CrSbSe4 in C2/m, 121Sb Mössbauer spectrum | r2SCAN+rVV10 | quadrupole coupling (Sb): 1.96 mm/s | field gradient Vzz (Sb): -4.48 ×10²¹ V/m² | field gradient's asymmetry (Sb): 0.36
tetragonal CoRhSn4 in I4/mcm | r2SCAN | mean Bader basin volume (Co): 14.4 Å³ | mean Bader basin volume (Rh): 18.7 Å³ | mean Bader basin volume (Sn): 21.4 Å³
rhombohedral RbK2YCl6 in R3 | r2SCAN+rVV10 | distance to the next valence band: 0.00 eV
cubic Zr6Co16Al7 in Fm-3m | r2SCAN | volume: 13.7 Å³/atom
AgZn7Al12 in R-3 | r2SCAN | width of hyperbolic range: 0.00 eV | mean interband ε2 from 800 to 2500 nm: 125
trigonal KMgNiIO6 in P312 | r2SCAN | sizes of spin moments (with spin-orbit coupling, Ni): 1.64 μB | net spin moment (with spin-orbit coupling): 2.00 μB per formula unit
cubic TiFe2Rh in F-43m | r2SCAN | net moment: 1.22 μB/atom
monoclinic Rb2Sn2S5 in C2/c | r2SCAN+rVV10 | energy of formation: -0.94 eV/atom
monoclinic C2H8N2 in P21/c | r2SCAN+rVV10 | field gradient Vzz (C): 1.96 ×10²¹ V/m² | field gradient's asymmetry (C): 0.31 | field gradient Vzz (N): -8.73 ×10²¹ V/m² | field gradient's asymmetry (N): 0.31 | quadrupole coupling size (N): 4.32 MHz | highest NQR line (N): 3.57 MHz
Eu(OH)Br in C2/m | r2SCAN shifted to the HSE06 gap | refractive index at 589 nm (at 4° from a): 1.87 | refractive index at 589 nm (nearly perpendicular to the ab plane): 1.88 | refractive index at 589 nm (along b): 1.89
cubic ScCu4Al in F-43m | r2SCAN | electrons per atom (filled shells, Sc 3d): 1.9 | band centre from the Fermi level (filled shells, Sc 3d): -2.58 eV | electrons per atom (filled shells, Cu 3d): 9.7 | band centre from the Fermi level (filled shells, Cu 3d): -3.34 eV | electrons per atom (filled shells, Al 3p): 3.0 | band centre from the Fermi level (filled shells, Al 3p): -2.93 eV
cubic Ca16Si17N34 in F-43m | r2SCAN | states at the Fermi level per eV per atom of its element (Ca 3d): 0.081 | states at the Fermi level per eV per atom of its element (Si 3p): 0.007 | states at the Fermi level per eV per atom of its element (N 2p): 0.37